Calculated properties

PBE+D3(BJ) run on SSeSn (space group P3m1, no. 156), two-dimensional crystal, 5-layer stack (remark: doubtful) finished: electron affinity = 5.73 eV